Computed values

formula & symmetry & method & B_0 [GPa] \\
\hline
Co3Pd2Ni3 & P3m1 & SevenNet-l3i5 (machine-learned potential) & 249 \\